formula, system, method, remark, out-of-plane electric field in the film (negative when opposite to the polarization) [MV/cm]
"W/o-Hf0.5Zr0.5O2/W stack in short circuit ((001)-oriented Pca2_1 film, (110)-oriented metal)", "8 cation planes thick, ordered alloy, bcc W strained to fit the film, abrupt single-domain model, polarization counted from cubic fluorite, with Ti in place of all the outermost cations at its top interface, polarized toward the top interface", LDA on r2SCAN+rVV10 geometries, not checked against measurements, 1.5